Sr₂CdBi₂ intermetallic [Cmc2₁] by r²SCAN → harmonic average of the effective mass of holes over crystal directions 0.665 m0
TaVIr₁₀ intermetallic [C2/m] by r²SCAN → ρ_calc 20.82 g cm⁻³, mean nearest-neighbour distance 2.677 Å, unit cell dimension a 7.711 Å, cell parameter along the b axis 7.732 Å, c lattice constant 6.077 Å, conventional unit cell angle β 108.5 °
tin germanide (Sn₃Ge₅) [Cm] by optB88-vdW → calculated bandgap energy 0.00 eV
TaTiCN [P-6m2] by GGA-PBEsol → atomic volume 10.5 Å^3/atom
zinc mercury telluride (Zn₂HgTe₃) [I2₁2₁2₁] by r2SCAN+SOC → atomic volume 27.7 Å^3/atom
CoCN₂ [P6₃/mmc] by r²SCAN → unit cell dimension a 2.989 Å, c lattice constant 9.144 Å, ρ_calc 4.646 g cm⁻³, mean nearest-neighbour distance 1.430 Å
Ru2GeAl [P4/mmm] by HSE → formation energy per atom -0.69 eV atom⁻¹
CsLi3Cl4 [Cmmm] by r2SCAN+D3(BJ) → atomic volume 23.1 Å^3/atom
Na₂Ag₂Cl₃Br [P4/mmm] by r2SCAN-L → harmonic average of the effective mass of holes over crystal directions 0.636 m0, energy of mixing ΔE_mix (reference states: Na₄Cl₃Br and Ag₄Cl₃Br, both in space group Pm3̄m) 3.368 meV per atom
In₄AlAs₃Sb₂ [R3m], (0001) plane strained biaxially by -0.75% by GGA-PBEsol (remark: without LO-TO splitting) → highest optical phonon frequency at Γ 308 cm^-1
cesium potassium bismuth fluoride (CsKBiF₆) [P3m1] by r²SCAN → atomic volume 18.3 Å^3/atom
Ga₄AlN₄As [I4̄m2], at 10 GPa by DFT-LDA → atomic volume 12.1 Å^3/atom